The initial uptake of MoCl5 after the inhibitor butylphosphonic acid (100 Pa; a layer with a one-molecule gap in each cell wherever it stays) on bare Mo(110) versus AlN(0001), with NH₂ on three in four of the top Al atoms and NH₃ on the rest (precursor at 10 Pa) was studied in transition-state theory on rev-vdW-DF2//r2SCAN+rVV10 (no better than guessing on published processes) (remark: this method missed its lab check on sticking probabilities; first steps on ideal surfaces, not a film's selectivity; the limits are for a further step that takes 1 s or no time; this approach missed its lab check on selectivity), where its lower limit of log10 of the uptake rate on Mo(110) over that on AlN (250 °C) equals -0.6 and its upper limit of log10 of the uptake rate on Mo(110) over that on AlN (250 °C) equals 4.6.